DFT results

We ran HISS on O-vacancy defect in an a-In-Sn-O film composition of In:Sn = 1:1 (atomic) (12 sampled electron trap sites, EF at the CBM) (remark: a learned potential made the glass; not checked against measurements) and found that its fraction of sites with stable charge state +2 is 50 % and its fraction of sites with stable charge state 0 is 50 %.